- adsorbed HCl on a bare monoclinic ZrO$_2$ ($\bar{1}$11) surface, coverage 0.75 per nm², reacted: split into Cl (on Zr) and H (on O), 1 Cl-H bond opened: r2SCAN+rVV10 shortest bond from adsorbate Cl to surface Zr 2.59 Å, shortest bond from adsorbate H to surface O 0.96 Å
- AlMe2Cl on clean ZrN(100), 0.73 intact molecules per nm²: vdW-DF2 shortest bond from adsorbate Cl to surface Zr 2.75 Å
- HCl adsorbed on Si-terminated ZrSi2(021) (axes c < a < b): rev-vdW-DF2 (remark: some starts fell apart, so it may be short-lived) shortest bond from adsorbate Cl to surface Zr 2.88 Å, Cl-H bond length within the adsorbate 1.31 Å